Simulation summary

crystal, symmetry, system, theory, result
MnTlLi₂Br₆(100), "P-1, No. 2", 10.4-Å-thick slab, r2SCAN meta-GGA, largest spin moment on one atom 3.903 μB
NiPt₄Co₂Fe₃(110), "Pmm2, No. 25", 4.3-Å-thick slab, EAM (force field), surface energy 2.3 J/m²